Calculated properties

m-zirconium oxide, pair made of a silicon-on-zirconium substitution and an oxygen-site vacancy (SiZr–VO), defect charge -1, S = 1/2, O position (3 × Zr, d_avg = 2.09 Å), ~C1 point symmetry
functional: HSE06
net spin on all the O atoms: 0.25 electrons
net spin on all the Si atoms: 0.48 electrons
net spin on all the Zr atoms: 0.27 electrons

rutile (titania), palladium-on-titanium substitution (PdTi), defect charge +2, total spin 1, approximate point group Cs
functional: PBEsol on HSE06 geometries
remark: a lower, rearranged state exists
net spin on all the O atoms: 1.87 electrons
net spin on all the Pd atoms: 0.26 electrons
net spin on all the Ti atoms: -0.13 electrons